Compound	System	Method	Remark	E_a of defect diffusion in charge state +2, 100–400 °C [eV]	log10 of the frequency factor D_0 for diffusion in cm²/s, charge +2, 100–400 °C
an O vacancy in amorphous InGaZnO4 (cooled at 3 K/ps)	168-atom sample no. 1	HISS + transition-state theory with r2SCAN prefactors	a learned potential made the glass; not checked against measurements; the highest saddle's energy is only estimated	1.80	0.2